DFT results

r2SCAN+rVV10 predicts that Bi_3 cluster adsorbed on W(110) (lowest-energy structure lying parallel to the surface) has a shortest Bi-Bi internuclear distance in the cluster of 3.25 Å, a d_min(W_surf) of 2.76 Å, an overall charge state of the cluster from Bader charge analysis of -0.37 e, a Hirshfeld-partitioned net spin moment on the supported cluster of 0.0 μB and an adhesion energy from a single-point free-cluster reference at the supported geometry (positive if bound) of 10.27 eV.